K<sub>2</sub>Au<sub>4</sub>AsPSe<sub>8</sub> (space group P222, no. 16)
functional: PBE0
remark: doubtful: it includes the strain energy of another functional's geometry
ΔH<sub>mix</sub> relative to KAu<sub>2</sub>PSe<sub>4</sub> (I222) and KAu<sub>2</sub>AsSe<sub>4</sub> (I222): 0.164 meV per atom